DFT results

r²SCAN+rVV10 predicts that polar orthorhombic HfO2 (space group Pca2_1) with 3.12% of the cations replaced by Y and 3.12% by P (stress-free, one Hf30YPO64 SQS, homogeneous ferroelectric reversal along the tetragonal-mediated path) has a mean anion displacement relative to the cations of 0.508 Å and a path-averaged Z* per anion of -1.92 e.